Computed values

Crystal; Symmetry; System; Functional; Remark; Distance from Li to Si (the 7th nearest Si among the neighbors of Li and of its starting site) [Å]; Stretching force constant between Li and Si (the 7th nearest Si among the neighbors of Li and of its starting site) [eV/Å²]
3C-carborundum; F-43m, No. 216; Li atom occupying a C lattice site, q = +3, off-site relaxation to a geometry resembling Li_i + neighboring vacancy; PBEsol; from a small supercell, whose images affect the defect strongly; 3.74; -0.1